Calculated properties

At the PBEsol ΔSCF on r2SCAN+rVV10 geometries level, a C atom (bonded to 2 H, N and C; one of 4 alike) of intact adsorbed SiH2(NEt2)2 on hydroxylated monoclinic HfO2(-111) surface (2.3 terminal OH/nm², 2.3 bridging OH/nm²) (adsorbate coverage of 0.57 per nm²) (remark: not checked against measurements) shows a core-level C 1s binding-energy shift (relative to C bonded to 2 H, N and C in gaseous SiH2(NEt2)2) of -1.00 eV.
According to r2SCAN ΔSCF on r2SCAN+rVV10 geometries, a C atom (in C5H9O2; bonded to 3 H and C; one of 2 alike) of reacted acetylacetone (enol) (turned into C5H9O2 (with H from the slab, on Si)) on α-cristobalite SiO2(101) (Si-H density 4.9 nm⁻²) (adsorbate coverage of 0.61 per nm²) (remark: not checked against measurements; other products may be lower) has a core-level C 1s binding-energy shift (relative to C bonded to 3 H and C in gaseous Hacac, a mean over 2 such atoms) of -1.02 eV, an initial-state part of the C 1s shift (relative to C bonded to 3 H and C in gaseous Hacac, a mean over 2 such atoms) of -0.26 eV and a final-state (screening) part of the C 1s shift (relative to C bonded to 3 H and C in gaseous Hacac, a mean over 2 such atoms) of -0.76 eV.